DFT results

According to r2SCAN, F migration by the interstitial mechanism in Rh (Fm-3m) (at the highest saddle for diffusion in three dimensions, F next to 6 Rh) has a minimum F-Rh distance of 2.12 Å, a separation of the fluorine atom from the closest ideal F-neighboring rhodium lattice site of 1.84 Å and a F jump distance of 1.65 Å.